Within DFT (PBEsol), randomly placed Zr atoms on Al sites in Al in Fm-3m (12.0 per 100 lattice sites) is found to have a typical distance from Zr to the nearest Zr of 3.04 Å, a typical distance from Zr to the nearest Al of 2.83 Å and a typical distance from Al to the nearest Al of 2.80 Å.